1. C₁₂H₁₀Br₂O₆ in P2₁/c: r²SCAN+rVV10 shifted to the HSE06 gap long-wavelength index of refraction 1.77, ion-clamped dielectric constant 3.14, n at 589 nm 1.85, birefringence in the long-wavelength limit 0.325, optical anisotropy Δn (589 nm) 0.450, Abbe number Vd 9.9
2. EuHgSnS4 in Ama2: r²SCAN+rVV10 energy above the ground-state hull 62 meV/atom, E_coh 3.69 eV atom⁻¹, ρ 5.70 g/cc, E_form (SOC) -0.986 eV atom⁻¹; vs experiment: EuHgSnS4 (orthorhombic): density = 5.599 g/cm³ (single crystal, calculated from X-ray cell)
3. La2Co3CuGe4 in P-4m2: r²SCAN fractional change in magnetic moment per fractional change in volume 1.56, hydrostatic bulk modulus 103 GPa
4. HfSbAs in P4/nmm: r²SCAN electric field gradient Vzz at Hf -7.17 ×10²¹ V/m², EFG asymmetry parameter η at the Hf site 0.00, magnitude of the Hf quadrupole coupling constant 584 MHz, frequency of the uppermost Hf NQR line 125 MHz, electric field gradient Vzz at Sb 6.05 ×10²¹ V/m², EFG asymmetry parameter η at the Sb site 0.00
5. HfGa₂Al₆ in C2/m: r²SCAN interband ε2 at 3 eV 22, interband ε2 at 5 eV 4.7
6. TbRhGe in Pnma: r²SCAN bulk modulus B0 127 GPa
7. V₄Mo₃Ir in P4/mmm: r²SCAN N(EF) with SOC 0.56 per eV per atom
8. La3NiFeS7 in P63: r²SCAN volume 22.5 Å³/atom